At the the Bethe-Salpeter equation for an X-ray absorption spectrum (on r2SCAN's bands) level, tetragonal tribarium silicate [I4/mcm] (remark: at one of O's 2 sites) shows a BSE absorption cross-section at the first O K-edge peak of 1.90 Mb.

According to the Bethe-Salpeter equation for an X-ray absorption spectrum (on r2SCAN's bands), orthorhombic bismuth metasilicate [Cmc2_1] (remark: at one of O's 3 sites) has a BSE absorption cross-section at the first O K-edge peak of 1.67 Mb.

According to the Bethe-Salpeter equation for an X-ray absorption spectrum (on r2SCAN's bands), orthorhombic PdP2O6 [Pmna] (remark: at one of O's 2 sites) has a BSE absorption cross-section at the first O K-edge peak of 1.01 Mb.

At the the Bethe-Salpeter equation for an X-ray absorption spectrum (on r2SCAN's bands) level, tetragonal Bi2YO4Br [P4/mmm] shows a BSE absorption cross-section at the first O K-edge peak of 2.12 Mb.

According to the Bethe-Salpeter equation for an X-ray absorption spectrum (on r2SCAN's bands), monoclinic Na2K4TeO6 [P2_1/c] (remark: at one of O's 3 sites) has a BSE absorption cross-section at the first O K-edge peak of 1.67 Mb.

According to the Bethe-Salpeter equation for an X-ray absorption spectrum (on r2SCAN's bands), triclinic Al2(C8H22N2)(PO4)2F2 [P-1] (element: O) (remark: at one of O's 4 sites) has a BSE absorption cross-section at the first O K-edge peak of 2.41 Mb.

According to the Bethe-Salpeter equation for an X-ray absorption spectrum (on r2SCAN's bands), monoclinic Th4Ce3O14 [C2/m] (remark: at one of O's 4 sites) has a BSE absorption cross-section at the first O K-edge peak of 1.15 Mb.

At the the Bethe-Salpeter equation for an X-ray absorption spectrum (on r2SCAN's bands) level, hexagonal LiAsF6·3H2O [P6_3mc] shows a BSE absorption cross-section at the first O K-edge peak of 3.51 Mb.

At the the Bethe-Salpeter equation for an X-ray absorption spectrum (on r2SCAN's bands) level, pyrochlore yttrium hafnate [Fd-3m] (remark: at one of O's 2 sites) shows a BSE absorption cross-section at the first O K-edge peak of 0.75 Mb.

According to the Bethe-Salpeter equation for an X-ray absorption spectrum (on r2SCAN's bands), hexagonal Sb2Si3O9 [P6_3/m] (remark: at one of O's 2 sites) has a BSE absorption cross-section at the first O K-edge peak of 1.58 Mb.

At the the Bethe-Salpeter equation for an X-ray absorption spectrum (on r2SCAN's bands) level, monoclinic TaTiCaNaO6 [Pc] (remark: at one of O's 6 sites) shows a BSE absorption cross-section at the first O K-edge peak of 0.96 Mb.

According to the Bethe-Salpeter equation for an X-ray absorption spectrum (on r2SCAN's bands), monoclinic GaSiO3 [C2/c] (remark: at one of O's 3 sites) has a BSE absorption cross-section at the first O K-edge peak of 2.04 Mb.

At the the Bethe-Salpeter equation for an X-ray absorption spectrum (on r2SCAN's bands) level, polar orthorhombic zirconia shows a BSE absorption cross-section at the first O K-edge peak of 1.72 Mb.

At the the Bethe-Salpeter equation for an X-ray absorption spectrum (on r2SCAN's bands) level, KCrO3F [P1] (element: O, site: O2) (remark: at one of O's 6 sites) shows a BSE absorption cross-section at the first O K-edge peak of 3.04 Mb.

At the the Bethe-Salpeter equation for an X-ray absorption spectrum (on r2SCAN's bands) level, orthorhombic Pr3O4Br [Cmcm] (element: O, site: O2) (remark: at one of O's 3 sites) shows a BSE absorption cross-section at the first O K-edge peak of 2.56 Mb.

According to the Bethe-Salpeter equation for an X-ray absorption spectrum (on r2SCAN's bands), calcite-type aluminum orthoborate has a BSE absorption cross-section at the first O K-edge peak of 0.98 Mb.